First-principles data

formula & symmetry & system & method & remark & result \\
\hline
InSb & - & substitutional Al on the In site (Al_In), 1 in 16 & DFT (r2SCAN) & - & cell length a 6.529 angstrom; average of the 4 shortest interatomic distances from the doping site 2.700 angstrom; volumetric strain based on volume per atom -1.315 % \\
SrInBF6 & P1, #1 & 2D form, 2 layers & vdW-DF & doubtful & hole effective mass (harmonic mean over directions) 2.052 m_0 \\
TiVAl2 & I4/mmm, #139 & - & r2SCAN+rVV10 & - & electronic DOS in a window of about ±0.4 eV centered on the Fermi energy 0.624 states/eV per atom \\
Mg2LaZn4 & I4/mmm & (100) surface, 3.5 Å film & DFT (PBEsol) & - & surface formation energy 1.17 J m-2 \\
Ge2STe & P21/m & (010) surface, 6.0 Å film & HISS & doubtful: it includes the strain energy of another functional's geometry & surface formation energy 0.29 J m-2 \\
Cd5Zn5S8Se2 & Cm, #8 & neutral vacant Zn site (Va_Zn) (site 5 of 5), 40-atom cell, from the pure elements & DFT (PBEsol) & - & formation energy E_f 3.98 eV \\
SrTiSn3 & P63/mmc & (11-20) surface, 13.8 Å film & hybrid DFT (HSE06) & doubtful: it includes the strain energy of another functional's geometry & surface formation energy 1.02 J m-2 \\
Li2TeF6 & P312, #149 & - & DFT (PBEsol) & - & bulk modulus K 39 GPa \\
InAlBP3 & Pmn21, #31 & (110) face, 10.5 Å film & DFT (LDA) & doubtful: it includes the strain energy of another functional's geometry & surface formation energy 1.11 J m-2 \\
Sr2CaCu2 & P4/mbm, #127 & neutral interstitial B atom (B_i), 30-atom cell & DFT (PBEsol) & - & electronic DOS in a window of about ±0.4 eV centered on the Fermi energy 0.666 states/eV per atom \\
Ra4Mg4SbP3H4 & P3m1, #156 & - & DFT (PBEsol) & - & hole effective mass (harmonic mean over directions) 0.652 m_0; E_mix (ref. RaMgPH and RaMgSbH, both P3m1) 7.520 meV/atom \\
Sc4TiSb5 & I4/mmm, #139 & - & DFT (PBEsol) & - & bulk modulus K 76 GPa \\
La3IrO7 & Cmcm, #63 & substitutional Pt on the Ir site (Pt_Ir), 1 in 4 & vdW-DF-cx & doubtful: it includes the strain energy of another functional's geometry & substitution energy 0.59 eV \\
MgCd2Te3 & Cc, #9 & substitutional Pb on the Cd site (Pb_Cd) (site 2 of 2), 1 in 12 & DFT (PBEsol) & - & substitution energy 0.80 eV \\
In7GaP7As & Pm, #6 & substitutional Si on the P site (Si_P) (site 5 of 7), 1 in 14 & DFT (LDA) & - & calculated HOMO-LUMO energy gap ΔEHL 0.000 eV \\
In2PSb & Pm, #6 & neutral vacant In site (Va_In) (site 5 of 6), 24-atom cell, from the pure elements & MS0 & doubtful: it includes the strain energy of another functional's geometry & formation energy E_f 3.00 eV \\